compound	space group	case	functional	remark	result
pristine Si(001)(2×1)	-	band of the bend of SiH bonded to two Cl and Ge (the higher in wavenumber of 2 such; one mode per cell) at the reacting site after the step SiH2Cl2(g) → SiHCl2* + H* (at neighbouring atoms of two dimers in one row (bare Ge and bare Ge)), cell covering 2.4 square nanometres	DFT (PBEsol)	the product may have lower forms	harm. freq. 733 cm^-1
alpha-quartz SiO2	P3221	Mg on Si's site next to P on Si's site, charge -1, C1 symmetry, local vibrational mode: the 2nd highest of 2, mainly a stretch of O-P, in a phonon gap	DFT (r2SCAN)	its lab check passed, but had no case like this	harm. freq. 1021 cm^-1; ω_harm (¹⁶O→¹⁸O, one O at 1.56 Å from defect P) 992 cm^-1